Computed values

RPBE on r2SCAN geometries gives a knocked-on oxygen atom in InGaZnO4 (layered, Ga/Zn-ordered structure, axes b < a < c, bonded to 2 Ga and 2 Zn, 182-atom cell at 0 K, kicked about 3° off the line of one of its bonds, away from that neighbour, 62° from pointing at a bonded neighbour, 102° from the c axis, on a line that passes 1.0 Å from the O atom 4.2 Å ahead, one trajectory after a recoil of 15.7 eV) (remark: not checked against measurements) an energy stored in the relaxed damage of 5.48 eV.
r²SCAN gives a knocked-on oxygen atom in MgO (Fm-3m, no. 225) (bonded to 6 Mg, 184-atom cell at 0 K, kicked along [0.63 1 -0.58], 40° from pointing at a bonded neighbour, on a line that passes 0.9 Å from the Mg atom 3.5 Å ahead, one trajectory after a recoil of 81 eV) (remark: not checked against measurements) an energy stored in the relaxed damage of 10.10 eV.
PBEsol on r2SCAN geometries predicts that a knocked-on nitrogen atom in BN (F-43m, no. 216) (bonded to 4 B, 184-atom cell at 0 K, kicked along [-0.08 -1 -0.75], 33° from pointing at a bonded neighbour, on a line that passes 0.4 Å from the N atom 2.5 Å ahead, one trajectory after a recoil of 32.6 eV) (remark: not checked against measurements) has an energy stored in the relaxed damage of 13.94 eV.
RPBE on r2SCAN geometries gives a knocked-on tellurium atom in Sb2Te3 (tetradymite structure, bonded to 6 Sb, 140-atom cell at 0 K, at r2SCAN+rVV10's lattice, kicked along [0.07 -1 0.93 0.13], 47° from pointing at a bonded neighbour, on a line that passes 1.9 Å from the Te atom 4.0 Å ahead, one trajectory after a recoil of 13.1 eV) (remark: not checked against measurements) an energy stored in the relaxed damage of 4.22 eV.